DFT results

rVV10 gives a two-dimensional (2D) nanosheet of AsSeCl (space group C2/m) (2 monolayers) a CBM depth below vacuum of 5.01 eV.